Task: estimate the r2SCAN, harmonic result for SnRh3 (space group #194).
Answer: root-mean-square displacement of Sn along one axis at 298 K by r2SCAN 0.0685 Å

Task: estimate the r2SCAN, harmonic result for CuSn2As3 (space group Cc).
Answer: root-mean-square displacement of Sn along one axis at 298 K by r2SCAN 0.1028 Å